Calculated properties

| formula | symmetry | case | functional | remark | shortest Si-C bond length at the C core [angstrom] | largest Si–C bond distance at the C core [angstrom] |
|---|---|---|---|---|---|---|
| SiC | F-43m | 30° Shockley partial, Burgers vector 1/6⟨112⟩, line along ⟨110⟩, glide plane (111), core structure: shuffle set, without the glide set's core column, dipole array with cores 14 Å apart | DFT-r2SCAN | not checked against measurements; the cell has little or no gap, so it may not be converged | 1.80 | 1.96 |